DFT results

According to HSE06 on r²SCAN+rVV10 geometries, a freestanding HfO$_{2}$ membrane with (001) faces and 6 cation layers, derived from the polar oIII polymorph (Pca2_1) (polar axis c, 1×2 cell, with 1 × (OH⁻ added on the positive face and H⁺ added on the negative face) per 52 Å² cell) (remark: not checked against measurements; sensitive to the arrangement of H; the k-mesh can miss a band edge) has a surface ionization energy at the positive end of the polarization of 8.80 eV, an ionization energy (IE) at the face with negative polarization charge of 8.00 eV, an electron affinity of the positive polar surface of 3.39 eV, an E$_{vac}$ − E$_{CBM}$ at the negative polar face of 2.59 eV and a theoretical VBM–CBM gap (counting any surface states) of 5.40 eV.